PBEsol predicts that a ZnAl(110) slab in P4/mmm (thickness t = 11.9 Å) has a specific surface energy of 1.06 J m⁻².

r2SCAN gives a Ti$_2$MoFe(110) slab in P4/mmm (thickness t = 4.3 Å) a density of electronic states g(E) within roughly 0.2 eV on either side of the Fermi level of 1.045 states/eV per atom.

PET-OMat-S (machine-learned potential) gives a neutral Ga vacancy (site 1 of 3) in In2Ga3P3As2 in R3m (40-atom cell, from the pure elements) a defect formation energy of 2.67 eV.

r2SCAN+SOC gives Cs$_2$TcFCl$_5$ in I4mm (remark: doubtful: the average over energy may be far from the value at the Fermi level itself, and can even change the other way) a density of electronic states g(E) within roughly 0.4 eV on either side of the Fermi level of 0.869 states/eV per atom.